Computed values

When the (001) surface of PbSeO3 (P21/m) (12.8 Å film) is calculated with DFT (PBE), the electron affinity is 2.55 eV.
When a (11-20)-oriented surface of trigonal AlGa2P3 (P3m1) (d_slab = 7.8 Å) is calculated with HSE06@PBE, the theoretical band gap is 2.04 eV.
When trigonal STeTi (P3m1) is calculated with DFT-LDA, the mean Fermi velocity is 2.419 10⁵ m/s.
We ran DFT (PBE) on Al2In2P2AsSb (Pmm2) and found that its mean electron effective mass is 0.07 electron masses.
We ran DFT (PBE) on a (010)-oriented surface of monoclinic Ag2CuSn (P21/m) (d_slab = 9.1 Å) and found that its work function is 4.41 eV.
When CrI3 (P3112) is calculated with PBE+D3(BJ), the volume is 32.9 Å³ per atom.
When Ba_Sr in orthorhombic Cu2O2Sr (Fddd) (substitution level 1/6) is calculated with LAK (remark: doubtful: it includes the strain energy of another functional's geometry), the substitution energy is 0.16 eV.
When a neutral H interstitial in ZrNb3C2N2 (P3m1) (32-atom cell, from the pure elements) is calculated with AM05 (remark: doubtful: it includes the strain energy of another functional's geometry), the formation energy is 0.79 eV.
We ran DFT (PBE) on C substituting for N (next to 5 Ta and 1 W) in Ta3W2Cr3N4 (P4mm) (25% C) and found that its lattice constant a is 3.040 Å, its lattice constant c is 14.99 Å, its mean distance from the doped site to its 6 nearest neighbours is 2.197 Å and its change in volume per atom is 0.765 %.
We ran DFT (PBEsol) on monoclinic ordered In0.25Al0.25Ga0.5P (Cm) and found that its hole mass (harmonic mean over directions) is 0.258 m_e.
We ran r2SCAN meta-GGA on a nanosheet of ordered Zr0.5Ti0.5PCl and found that its lattice constant a is 3.602 Å, its lattice constant b is 6.237 Å and its height between the outermost atoms is 3.015 Å.
When monoclinic GeN4Si2 (Pm) is calculated with HSE06 hybrid DFT, the theoretical widest gap near the Fermi level is 5.478 eV and the theoretical gap between filled and empty levels is 5.478 eV.